DFT results

With r2SCAN-D4//ωB97X-D3(BJ), we obtain for the gas-phase ion-pair formation e⁻ + HfCl3(NHMe) → HfCl3⁻ + NHMe⁺ (rearranged) + e⁻ (remark: not checked against measurements) a 0 K thermochemical limit for the reaction of 9.33 eV.

Calculations on the reaction Ti(N(CH3)2)(NH2)(Cp)* + H* → Ti(NH2)(Cp)* + HN(CH3)2* on N/Ti-terminated TiN(100) with optB88-vdW//rev-vdW-DF2 (remark: this method puts whole depositions too far uphill) yield a reaction energy relative to isolated adsorbed species, without coadsorbate interactions of 0.46 eV.

Calculations on the reaction Ru(EtCp)2 → Ru(EtCp)* + EtCp* (Ru(EtCp)2 = bis(ethylcyclopentadienyl)ruthenium) at a full inhibitor layer of butanethiol (bound by BuSH → C4H9S* + ½ H2; 5.9 per nm²) on clean Mo(110) surface (A = 1.54 nm² per cell) with rev-vdW-DF2//r2SCAN+rVV10 (remark: not checked against measurements; from a constrained structure, not a true saddle; the inhibitors move aside, over an unknown barrier) yield an apparent activation energy relative to the separated reactants of 8.02 eV, an activation barrier from the adsorbed state of 8.46 eV and a shift of the transition-state energy by the inhibitor, inhibited less uninhibited surface, each at its best site of 10.18 eV.

Calculations on a Zn atom (bonded to 5 O; 3.47 Å from the defect) at an O vacancy (charge +2; the missing O was bonded to 2 In and 1 Ga; nearest metals Ga at 2.4 Å, In at 2.6 Å, Ga at 3.2 Å, In at 3.3 Å and Zn at 3.4 Å) in amorphous oxide with a metal composition of In:Ga:Zn = 3:1:2 with r²SCAN (remark: such values missed their lab check; a learned potential made the glass; the sign means little, as η is near 1) yield a ⁶⁷Zn quadrupolar coupling constant C_Q of 21.8 MHz and an EFG asymmetry parameter η of 0.97.

Calculations on the gas-phase silylation SiH(N(CH3)2)3 + SiH4 → CH3N(CH3)SiH(SiH3)N(CH3)CH3 + HN(CH3)2 with PW6B95-D3(BJ)//ωB97X-D3(BJ) (remark: not checked against measurements) yield a singlet TS enthalpy relative to isolated reactants (T = 298 K) of 172.5 kJ/mol.

Calculations on an O atom (bonded to 1 In and 3 Zn at 1.94 to 2.17 Å) (the higher in coupling of 2 such) in amorphous In-Zn mixed oxide with a molar In-to-Zn ratio of 1:5 (pristine structure from quench run 1) with LAK on r2SCAN geometries (remark: such values missed their lab check; a learned potential made the glass) yield a C_Q (e²qQ/h) of ¹⁷O of 2.60 MHz.

Calculations on ScCuSi (Pnma) (r2SCAN structure, axes b < a < c) with HSE06 yield an areal ballistic conductance for transport normal to the (111) plane of 0.172 ×10¹⁵ S/m².

Calculations on F occupying the oxygen site in amorphous 4:2:3 In-Ga-Zn oxide (E_F = E_C, μ = ½E(F2) and ½E(O2), site with original d(O–Ga) = 1.80 Å, d(O–Zn) = 1.89 Å, d(O–In) = 2.14 Å) with r²SCAN (remark: a learned potential made the glass; not checked against measurements; one site in one model) yield a defect formation energy E^f[X^q] for q = +1 of -0.86 eV.

Calculations on a surface O atom (bonded to H and Ga, and to Sn of the adsorbate; 0.8 Å below the adsorbate-free surface's top heavy atom) beside reacted Sn(NMe2)4 (turned into C8H25N4Sn (with H from the slab, on Ga and O)) on amorphous InGaZnO4 bearing 6.9 OH groups per square nanometer (adsorbed at a surface density of 0.86 × 10¹⁴ per cm²) with r2SCAN+rVV10 (remark: one small patch, and a learned potential made the glass; the surface is metastable, as it has a lower form; other products may be lower) yield a bond length d(O-H) of 0.97 Å, a bond length d(O-Ga) of 2.02 Å and an O–Sn(ads) bond length of 2.10 Å.

Calculations on gaseous Zn(NMe2)2 (name: bis(dimethylamido)zinc) with ωB97M-V without VV10//ωB97X-D3(BJ) yield a μ of 0.01 D.

Calculations on the reaction N-H* + ZrCp(NMe2)3 → N-Zr(NMe2)3* + CpH (ZrCp(NMe2)3 = (cyclopentadienyl)tris(dimethylamido)zirconium) on amorphous Si3N4 with 4.3×10¹⁴ cm⁻² NH2 and 4.3×10¹⁴ cm⁻² NH (A = 1.16 nm² per cell) with rev-vdW-DF2//r2SCAN+rVV10 (remark: not checked against measurements; includes a surface proton's move; its edge-sharing tetrahedra may be unusually reactive; one patch of a glass that a learned potential made; the slab has a lower form) yield a ΔE, separated reactants → adsorbed products of -0.54 eV, an overall energy change of reaction from isolated reactants to isolated products of -0.08 eV and a byproduct desorption energy, E_des of 0.46 eV.

With transition-state theory on optB88-vdW//r2SCAN+rVV10, we obtain for the reaction [C2H5O]* + Ru(tmm)(CO)3 → [C2H5O]Ru(tmm)(CO)2* + CO (Ru(tmm)(CO)3 = tricarbonyl(trimethylenemethane)ruthenium) at a full inhibitor layer of ethanol (bound by EtOH → C2H5O* + ½ H2; 6.7 per nm²), less one molecule per cell, on clean W(110) surface (1.48 nm² slab cell, gas phase at 10 Pa) (remark: not checked against measurements; from a constrained structure, not a true saddle; the reference layer relaxed to a lower form; with estimated vibrations) a log10 k_fwd (k_fwd in s⁻¹, adsorbed reactant) at 250 °C of -29.5.

Calculations on the band of the symmetric C-H stretch of CH3 bonded to Si (one mode per cell) at the reacting site before the step Cl* + SiMe3* → SiMe3Cl (earlier: SiMe3Cl dissociates at its bond to Cl) on clean Ru(0001) surface (in-plane cell area of 1.0 nm²) with r2SCAN+rVV10 (remark: such values missed their lab check in r2SCAN+rVV10) yield a vibrational frequency in the harmonic approximation of 2991 1/cm, an anharmonic vibrational frequency in the Morse approximation of 2862 1/cm and a harmonic band position after H → D exchange of 2147 1/cm.

With rev-vdW-DF2//r2SCAN+rVV10, we obtain for the reaction GeH4(g) → GeH3* + H* (dissociative adsorption) at two neighbouring rebonded atoms at a step's foot (bare Si and bare Si) on otherwise H-covered Si(001)-2×1 with rebonded SB steps (4.73 nm² cell) (remark: not checked against measurements; other bonds change too; the product isn't quite the equation's) an energy of reaction, from isolated reactants to product of -1.38 eV.

With ωB97X-D3(BJ), we obtain for gaseous GeH3(OiPr)⁻ (doublet, anion of: isopropoxygermane) (remark: the ion is at best metastable) an energy of zero-point vibrations of 3.186 eV.

With r²SCAN, we obtain for H interstitial in amorphous In-Ga-Zn-O (In:Ga:Zn = 5:1:3) (averaged over sites) (remark: a learned potential made the glass; not checked against measurements; the RPA puts such levels lower in energy) a (+1/-1) transition level below the conduction band minimum (only hydride configurations counted for charge -1) of -1.35 eV.

With r²SCAN, we obtain for an O atom (bonded to 2 Ga and 1 Zn; 2.97 Å from the defect) at an O vacancy (charge 0; the missing O was bonded to 3 Ga; nearest metals Ga at 1.4 Å, Ga at 1.7 Å, Ga at 2.1 Å, Ga at 3.5 Å and Ga at 3.5 Å) in amorphous oxide with a metal composition of In:Ga:Zn = 1:3:2 (remark: such values missed their lab check; a learned potential made the glass) a C_Q (e²qQ/h) of ¹⁷O of 5.38 MHz and an EFG asymmetry parameter η of 0.24.

Calculations on a Zn atom (bonded to 4 O; 3.23 Å from the defect) at interstitial H (charge +1; as a hydroxyl; nearest metals In at 2.6 Å, In at 2.6 Å, Ga at 2.7 Å, In at 3.1 Å and Zn at 3.2 Å) in amorphous In-Ga-Zn oxide (In:Ga:Zn = 10:1:1) with r²SCAN (remark: such values missed their lab check; a learned potential made the glass; the sign means little, as η is near 1) yield a ⁶⁷Zn quadrupolar coupling constant C_Q of 16.8 MHz and an EFG asymmetry parameter η of 0.95.

Calculations on the reaction SiHCl(g) → SiHCl* (addition to dangling bonds; the Si atom bridges the two sites) at two bonded surface atoms (bare Ge and bare Ge) on otherwise H-passivated Si(110) surface (A = 1.25 nm² per surface cell) with HSE06-D3(BJ)//r2SCAN+rVV10 with a ωB97M-V cluster correction (remark: not checked against measurements) yield an energy of reaction, from isolated reactants to product of -2.25 eV.

Calculations on an isolated neutral Pd–Xe atom pair (lowest potential curve found, separated-atom asymptote set to zero) with scalar-relativistic Hartree-Fock (remark: not checked against measurements) yield an E_int at R = 0.8 Å of 703.7 eV, an E_int at R = 0.9 Å of 451.8 eV, an E_int at R = 1 Å of 289.3 eV, an E_int at R = 1.1 Å of 184.0 eV, an E_int at R = 1.2 Å of 117.6 eV and an E_int at R = 1.3 Å of 75.97 eV.

With r2SCAN+rVV10, we obtain for the etch reaction NiO(s) + 2 Hacnac(g) → Ni(acnac)2(g) + H2O(g) (acnac = 4-iminopent-2-en-2-olate) of NiO bulk (Fm-3m) an overall reaction energy per atom removed of 0.06 eV.

With r2SCAN-D4//ωB97X-D3(BJ), we obtain for the gas-phase dissociative ionization e⁻ + In(hfac) → In⁺ + hfac + 2 e⁻ (hfac: hexafluoroacetylacetonato) (remark: not checked against measurements) a 0 K thermochemical limit for the reaction of 10.18 eV.

Calculations on SiCl2 on bare alpha-Al2O3(0001) (coverage 0.73 per nm², reacted: split into Si (on O) and 2 × Cl (on Al), 2 Si-Cl bonds opened) with ωB97M-V//r2SCAN+rVV10 (remark: not checked against measurements) yield a ΔE_ads, reactive, from the gas phase (exothermic < 0) of -4.21 eV.

With PBE0-D3(BJ)//ωB97X-D3(BJ), we obtain for the gas-phase dissociative electron attachment e⁻ + SbEt3 → SbEt2⁻ + C2H5 (remark: not checked against measurements) a 0 K thermochemical limit for the reaction of 1.37 eV.